Measurements on RuP2 (Pnnm) find an optical gap of 0.8 eV (300 K, direct). DFT-r2SCAN predicts that RuP2 [Immm] has a calculated band gap Eg of 0.0 eV.